Computed values

Ni2Pd2Au3In2 in Cm | DFT-r2SCAN | mean interatomic distance between palladium and its 12 nearest neighbouring atoms 2.825 Å | mean interatomic distance between nickel and its 12 nearest neighbouring atoms 2.819 Å
Sr2TeBr2 in R-3m | optB88-vdW | harmonic mean of the directional hole effective masses 0.698 m_e
FeCo5Pd2 in P3m1 | DFT-PBEsol | transverse wave speed c_T in a polycrystalline solid 2.477 km s⁻¹ | θ_D from the mean sound velocity 366.2 K
beta-NiB4O7, substitutional germanium on the boron site (GeB) (site 2 of 2), 12.5% Ge doping | DFT-r2SCAN | net spin magnetization integrated over the cell 3 μ_B | highest spin moment of any atom 1.407 μ_B
MgScAu4Al2 in R-3m, neutral vacancy on the gold sublattice (VAu) (next to 4 Al, 6 Au, 3 Mg and 1 Sc), 32 atoms/cell | DFT-HSE06 | electronic density of states near the Fermi level (within about 0.4 eV) 0.337 states/eV per atom
Mn2GeBr6 in C2/m, Cu substituting for Mn, 1 in 8 | rVV10 (remark: doubtful: it relaxed to a cell whose proportions differ from the given one's by over 8%) | net spin magnetization integrated over the cell 34 μ_B | highest spin moment of any atom 4.501 μ_B
Y3Te2S2 in P-1, neutral Y vacancy (next to 3 S and 3 Te), 35-atom cell | DFT-r2SCAN | average outward movement of the atoms coordinating the defect site 0.057 Å | maximum host-atom displacement 0.177 Å
Nb4VC5 in C2/m | DFT-HSE06 | calculated electronic band gap 0.00 eV
La5GaTe8 in I-4, substitutional calcium on the lanthanum site (CaLa) (site 2 of 2), on 1 of 10 sublattice sites | DFT-r2SCAN | calculated largest gap near E_F 0.779 eV | calculated HOMO-LUMO gap 0.000 eV
wolframite-type scandium tantalate, substitutional indium on the scandium site (InSc), on 1 of 8 sublattice sites | DFT-HSE06 | calculated largest gap near E_F 5.639 eV | calculated HOMO-LUMO gap 5.639 eV
Fr5HF4 in I4/m, (100) surface plane, film thickness 9.7 Å | DFT-r2SCAN | ionization energy 3.05 eV
AsS2, two-dimensional (2D) nanosheet | DFT-PBEsol | E_vac − E_CBM 3.84 eV